{"compound": "bare Ru(0001)", "system": "reaction Ru(EtCp)2 → C14H17Ru* + H* (by C-H scission; Ru(EtCp)2 = bis(ethylcyclopentadienyl)ruthenium) at a full inhibitor layer of ethanethiol (bound by EtSH → C2H5S* + ½ H2; 6.3 per nm²), less one molecule per cell,, 1.57 nm² cell", "method": "r2SCAN+rVV10", "remark": "not checked against measurements; an unconfirmed saddle", "transition-state energy (relative to the separated reactants) [eV]": 0.48, "activation barrier (from the adsorbed state) [eV]": 1.13, "shift of the transition-state energy by the inhibitor (inhibited less uninhibited surface, each at its best site) [eV]": 2.77}
{"compound": "bare (110) face of molybdenum", "system": "reaction Hf(NMe2)4 → C8H23HfN4* + H* (by C-H scission; Hf(NMe2)4 = tetrakis(dimethylamido)hafnium) at a full inhibitor layer of butanal (bound by butanal → C4H7O* + ½ H2; 5.9 per nm²), less one molecule per cell,, cell footprint 1.54 nm²", "method": "rev-vdW-DF2//r2SCAN+rVV10", "remark": "not checked against measurements", "transition-state energy (relative to the separated reactants) [eV]": 1.64, "activation barrier (from the adsorbed state) [eV]": 2.27, "shift of the transition-state energy by the inhibitor (inhibited less uninhibited surface, each at its best site) [eV]": 4.46}
{"compound": "SiN:H (amorphous, H content 20 at.%, model Si44N62H26)", "system": "reaction Si-H + CH3OH → Si-OCH3 + H2 of one molecule with one Si-H bond, single 1.47 Å bond chosen as typical, d(Si–H) = 1.47 Å and d(Si–N) = 1.69, 1.70, 1.71 Å at the attacked Si, leaving H coordinated to 1 Si", "method": "PBE0-D3(BJ) on r2SCAN+rVV10 geometries", "remark": "barely checked against measurements; the glass is a bond-switching model; probably about 0.2 eV too low, to judge by coupled cluster on molecules", "transition-state energy (relative to the free gas and the empty glass) [eV]": 1.82, "activation barrier (from the molecule's lowest state beside the bond) [eV]": 2.75}
{"compound": "amorphous Si3N4 with surface densities of 4.3 NH2 and 4.3 NH per nm²", "system": "reaction N-H* + Hf(OiPr)4 → N-Hf(OiPr)3* + iPrOH (Hf(OiPr)4 = tetraisopropoxohafnium) at a full inhibitor layer of acetic acid (bound by AcOH + NH2* → C2H3O2* + NH3; 4.3 per nm²), less one molecule per cell,, cell footprint 1.16 nm²", "method": "r2SCAN+rVV10", "remark": "not checked against measurements; its edge-sharing tetrahedra may be unusually reactive; one patch of a glass that a learned potential made; the slab has a lower form", "transition-state energy (relative to the separated reactants) [eV]": -0.29, "shift of the transition-state energy by the inhibitor (inhibited less uninhibited surface, each at its best site) [eV]": 0.90, "reaction energy (from the separated reactants to the adsorbed products) [eV]": -0.67, "reaction energy (from the separated reactants to the separated products) [eV]": -0.54}
{"compound": "bare (111) face of copper", "system": "reaction Ru(tmm)(CO)3 → Ru(tmm)(CO)2* + CO* (Ru(tmm)(CO)3 = tricarbonyl(trimethylenemethane)ruthenium) at a full inhibitor layer of CF3COOH (bound by CF3COOH → C2O2F3* + ½ H2; 6.1 per nm²), less one molecule per cell,, cell footprint 1.48 nm²", "method": "optB88-vdW//r2SCAN+rVV10", "remark": "not checked against measurements; a surface atom is drawn up, over an unknown barrier; an unconfirmed saddle; the inhibitors move aside, over an unknown barrier", "transition-state energy (relative to the separated reactants) [eV]": 1.12, "activation barrier (from the adsorbed state) [eV]": 1.97, "shift of the transition-state energy by the inhibitor (inhibited less uninhibited surface, each at its best site) [eV]": 1.16}
{"compound": "SiOCH model surface of methylated a-SiO2 (2.8 Si-CH3/nm², 1.4 OH/nm²)", "system": "reaction O-H* + Ru(cymene)(chd) → O-Ru(cymene)(chd·H)* (Ru(cymene)(chd) = (1,3-cyclohexadiene)(p-cymene)ruthenium) at a full inhibitor layer of acetic acid (bound by AcOH + OH* → C2H3O2* + H2O; 0.7 per nm²), cell footprint 1.45 nm²", "method": "optB88-vdW//r2SCAN+rVV10", "remark": "not checked against measurements; from a constrained structure, not a true saddle; one patch of a glass that a learned potential made; the slab may have a lower form", "transition-state energy (relative to the separated reactants) [eV]": 0.77, "activation barrier (from the adsorbed state) [eV]": 1.83, "shift of the transition-state energy by the inhibitor (inhibited less uninhibited surface, each at its best site) [eV]": 1.06}
{"compound": "amorphous HfO2 with 6.7 OH/nm²", "system": "reaction O-[C3H9Si]* + MoO2Cl2 → O-MoOCl2(O[C3H9Si])* at a full inhibitor layer of (dimethylamino)trimethylsilane (bound by SiMe3(NMe2) + H* → SiC3H9* + C2H7N; 2.5 per nm²), less one molecule per cell,, cell footprint 1.19 nm²", "method": "rev-vdW-DF2//r2SCAN+rVV10", "remark": "not checked against measurements; one patch of a glass that a learned potential made", "transition-state energy (relative to the separated reactants) [eV]": 0.73, "activation barrier (from the adsorbed state) [eV]": 1.95, "reaction energy (from the separated reactants to the adsorbed products) [eV]": -1.22}
{"compound": "Al2O3 in the amorphous state", "system": "reaction Al-O + NH3 → Al-NH2 + H-O of one molecule with one Al-O bond, for one representative 1.82 Å Al–O bond, attacked Al coordinated by 5 O, leaving O by 3 Al, at 118° and 132° to the breaking bond", "method": "rev-vdW-DF2 on r2SCAN+rVV10 geometries", "remark": "barely checked against measurements; a learned potential made the glass; other bonds change too; probably about 0.2 eV too low, to judge by coupled cluster on molecules; the search is unsure in glasses with a metal; the attacked bond doesn't fully break", "transition-state energy (relative to the free gas and the empty glass) [eV]": 2.81}
{"compound": "amorphous silicon oxycarbide with 9% C and no H (modelled as Si42C10O64)", "system": "reaction Si-C + H2 → Si-H + H-C of one molecule with one Si-C bond, at one 1.89 Å bond picked as typical, with the attacked Si bonded to 3 O and 1 C, and the leaving C to 4 Si at angles of 107°, 114° and 117° to the bond", "method": "rev-vdW-DF2 on r2SCAN+rVV10 geometries", "remark": "barely checked against measurements; the glass is a bond-switching model; other bonds change too; probably about 0.2 eV too low, to judge by coupled cluster on molecules", "transition-state energy (relative to the free gas and the empty glass) [eV]": 3.17, "activation barrier (from the molecule's lowest state beside the bond) [eV]": 3.32}
{"compound": "Si2N2O in the amorphous state", "system": "reaction Si-N + H2 → Si-H + H-N of one molecule with one Si-N bond, one representative 1.73 Å bond, attacked Si coordinated by 1 O and 3 N, leaving N by 3 Si at 86° and 119° to that bond", "method": "r2SCAN+rVV10", "remark": "barely checked against measurements; a learned potential made the glass; other bonds change too; probably about 0.2 eV too low, to judge by coupled cluster on molecules; the highest of 3 saddles; the attacked bond doesn't fully break", "transition-state energy (relative to the free gas and the empty glass) [eV]": 2.78, "activation barrier (from the molecule's lowest state beside the bond) [eV]": 1.88}
{"compound": "bare (110) face of tungsten", "system": "reaction [C4H10O3P]H* + HfCp2Me2 → [C4H10O3P]Hf(C5H5)2Me* + CH4 (HfCp2Me2 = bis(cyclopentadienyl)dimethylhafnium) at a full inhibitor layer of butylphosphonic acid (bound by BuPO3H2 → PC4H10O3* + ½ H2; 5.4 per nm²), cell footprint 1.48 nm²", "method": "optB88-vdW//r2SCAN+rVV10", "remark": "not checked against measurements; from a constrained structure, not a true saddle", "transition-state energy (relative to the separated reactants) [eV]": 4.35, "activation barrier (from the adsorbed state) [eV]": 5.12}
{"compound": "amorphous MgSiO3", "system": "reaction Mg-O + H2O → Mg-OH + H-O of one molecule with one Mg-O bond, at one 1.97 Å bond picked for a low transition state and for a low product, with the attacked Mg bonded to 4 O, and the leaving O to 1 Si and 2 Mg at angles of 91° and 141° to the bond", "method": "PBE0-D3(BJ) on r2SCAN+rVV10 geometries", "remark": "barely checked against measurements; a learned potential made the glass; other bonds change too; probably about 0.2 eV too low, to judge by coupled cluster on molecules; the search is unsure in glasses with a metal; the attacked bond doesn't fully break; a higher saddle may lie on the way", "transition-state energy (relative to the free gas and the empty glass) [eV]": -0.72, "activation barrier (from the molecule's lowest state beside the bond) [eV]": 0.78}
{"compound": "hydrogenated amorphous silicon carbonitride (SiCN:H) with 39% H (modelled as Si36N22C28H54)", "system": "reaction Si-N + NH3 → Si-NH2 + H-N of one molecule with one Si-N bond, at one 1.77 Å bond picked as typical, with the attacked Si bonded to 1 N and 3 C, and the leaving N to 3 Si at angles of 113° and 119° to the bond", "method": "r2SCAN on r2SCAN+rVV10 geometries", "remark": "barely checked against measurements; the glass is a bond-switching model; probably about 0.2 eV too low, to judge by coupled cluster on molecules", "transition-state energy (relative to the free gas and the empty glass) [eV]": 2.07, "activation barrier (from the molecule's lowest state beside the bond) [eV]": 2.32}
{"compound": "TiN (100), bare", "system": "reaction MoOCl4 → MoOCl3* + Cl* at a full inhibitor layer of butylphosphonic acid (bound by BuPO3H2 → PC4H10O3* + ½ H2; 5.6 per nm²), less one molecule per cell,, cell footprint 1.78 nm²", "method": "optB88-vdW//r2SCAN+rVV10", "remark": "not checked against measurements; from a constrained structure, not a true saddle; its electronic state is in doubt", "transition-state energy (relative to the separated reactants) [eV]": -1.10, "shift of the transition-state energy by the inhibitor (inhibited less uninhibited surface, each at its best site) [eV]": 3.66}
{"compound": "organosilicate glass (SiCOH) with two methyl groups to three Si (modelled as Si27C18O45H54)", "system": "reaction Si-CH3 + H2S → Si-SH + CH4 of one molecule with one Si-CH3 bond, at one 1.85 Å bond picked as typical, with the attacked Si bonded to 3 O and 1 C, and the leaving C to 3 H and 1 Si at angles of 108°, 112° and 113° to the bond", "method": "rev-vdW-DF2 on r2SCAN+rVV10 geometries", "remark": "barely checked against measurements; the glass is a bond-switching model; probably about 0.2 eV too low, to judge by coupled cluster on molecules", "transition-state energy (relative to the free gas and the empty glass) [eV]": 2.31, "activation barrier (from the molecule's lowest state beside the bond) [eV]": 2.56}
{"compound": "amorphous organosilicate dielectric (SiCOH) containing one -CH3 group per silicon atom (simulated as Si22C22O33H66)", "system": "reaction Si-CH3 + H2O → Si-OH + CH4 of one molecule with one Si-CH3 bond, on average for 3 bonds taken as representative", "method": "r2SCAN+rVV10", "remark": "barely checked against measurements; the glass is a bond-switching model; probably about 0.2 eV too low, to judge by coupled cluster on molecules", "transition-state energy (relative to the free gas and the empty glass) [eV]": 1.78, "activation barrier (from the molecule's lowest state beside the bond) [eV]": 2.12}